{"formula": "In2Te (indium telluride)", "sg": "Cmcm", "case": "(100) face, 4.3 Å slab", "xc": "SCAN+rVV10", "remark": "doubtful: it includes the strain energy of another functional's geometry", "surface energy [J/m2]": 0.39}
{"formula": "Ti6In2N", "sg": "P-3m1", "case": "(10-10) surface, 15.3 Å film", "xc": "PBEsol", "D(E) averaged from about 0.2 eV below to about 0.2 eV above EF [states/eV per atom]": 1.354}
{"formula": "Al2GeO5", "sg": "Cmcm", "case": "(001) face, 14.2 Å slab", "xc": "HSE06", "calculated smallest valence-to-conduction band gap at the same k-point [eV]": 5.401}
{"formula": "SrCa2ZnN (strontium calcium zinc nitride)", "sg": "Pmmm", "xc": "r2SCAN", "D(E) averaged from about 0.4 eV below to about 0.4 eV above EF [states/eV per atom]": 0.651}